## (010)-oriented SrLaAuSTe₂ surface in No. 63, 14.4 Å thick
GGA-PBEsol results
electron affinity: 2.99 eV

## (010)-oriented ScSeS surface in No. 2, 9.6 Å thick
r2SCAN meta-GGA results
electron affinity: 4.10 eV

## TlTaF6 in Fm-3m, (110) surface, 10.0 Å film
HSE06 hybrid DFT results
electron affinity: 3.07 eV

## WMoSSe₃ in No. 10, 2D sheet, 1L nanosheet
r²SCAN+D3(BJ) results
remark: doubtful
electron affinity: 3.79 eV

## MgCdSeTe in R3m, (11-20) surface, 11.0 Å film
DFT-LDA results
electron affinity: 4.12 eV

## BiSbTe₃, neutral Bi antisite on the Sb site in a sheet, supercell size: 20 atoms
r2SCAN meta-GGA results
electron affinity: 4.29 eV

## (010)-oriented ScAlTa₂O₈ surface in No. 65, 10.1 Å thick
r²SCAN+rVV10 results
electron affinity: 4.68 eV

## (112̄0)-oriented CsY₂TlSe₄ surface in No. 187, 4.1 Å thick
r2SCAN meta-GGA results
electron affinity: 2.52 eV